Compound	Space group	System	Method	Remark	Result
an isolated pair of neutral Zn and Rh atoms	-	lowest electronic state found, classical scattering by the repulsive part of the potential, Rh striking Zn at rest, by laboratory energy	scalar-relativistic r²SCAN	not checked against measurements	nuclear stopping cross section (at 257 eV) 507 eV Å²; nuclear stopping cross section (at 772 eV) 959 eV Å²; nuclear stopping cross section (at 2574 eV) 1750 eV Å²; nuclear stopping cross section (at 7722 eV) 2880 eV Å²
gas-phase dissociative electron attachment e⁻ + SeMe(vinyl) → SeMe + C2H3⁻	-	-	B2GP-PLYP-D3(BJ)//ωB97X-D3(BJ)	not checked against measurements	thermochemical threshold energy at 0 K 2.50 eV
O(2×1)/Mo(110) with threefold-hollow adsorption at θ_O = 0.5	-	Cl atom (bonded to Ta; Cl-Ta 2.26 Å; one of 2 alike) of intact adsorbed TaCl5, coverage 0.89 per nm²	r²SCAN ΔSCF on r²SCAN+rVV10 geometries	its lab check passed, but had no case like this; at best metastable, as a reacted form is lower	core-level Cl 2p3/2 binding energy (from the Fermi level, calibrated to one measured line) 198.91 eV
conversion of adsorbed MoO2Br2 and adsorbed SiCl3 into adsorbed MoO2Br and adsorbed SiBrCl3 on Si-terminated Mo3Si(110)	-	-	rev-vdW-DF2	this method puts whole depositions too far uphill; an adsorbed state has a lower form, perhaps behind a barrier	reaction energy (each species adsorbed separately) 1.42 eV
the aqueous cleavage of the Si-O bond of Si(OH)2F-OSi(OH)3 (a cluster model of SiO2) by H3PO4	-	3 further explicit waters, etchant at 1 mol/L, an alternative to the lowest path found, associative path	r²SCAN-D4/SMD//B3LYP-D4	this method missed its lab check	Gibbs energy barrier at 25 °C (largest rise from the reactants or any minimum reached first) 49.1 kJ/mol
XeF2 on the (101) face of low-cristobalite SiO2 bearing 4.9 single silanol groups per nm²	-	coverage 0.61 per nm², intact	ωB97M-V//r²SCAN+rVV10	the same calculation in r2SCAN+rVV10 missed its lab check; at best metastable, as a reacted form is lower in r2SCAN+rVV10	adsorption energy (negative if bound) -0.63 eV
a-Si3N4 slab terminated by NH2 (4.3 nm⁻²) and NH (4.3 nm⁻²)	-	reaction N-H* + MoO2Cl2 → N-MoO2Cl* + HCl at a full inhibitor layer of 2,2,6,6-tetramethyl-3,5-heptanedione (enol) (bound by Hthd + NH2* → C11H19O2* + NH3; 1.7 per nm²), 1.16 nm² cell	HSE06-D3(BJ)//r²SCAN+rVV10	not checked against measurements; from a constrained structure, not a true saddle; its edge-sharing tetrahedra may be unusually reactive; one patch of a glass that a learned potential made; the slab has a lower form	transition-state energy (relative to the separated reactants) 1.09 eV; activation barrier (from the adsorbed state) 1.56 eV
beta-Ga2O3	C2/m	vacancy of O next to a vacancy of O, on the O site with 3 Ga neighbours at a mean 1.87 Å and the O site with 3 Ga neighbours at a mean 1.87 Å, net spin 1 μB at charge +1 and 0 μB at charge 0, in a metastable form at charge +1	r²SCAN	one charge is never the lowest (negative U); this method missed its lab check	transition level above valence band (+1/0) 1.07 eV; transition level below conduction band (+1/0) 1.95 eV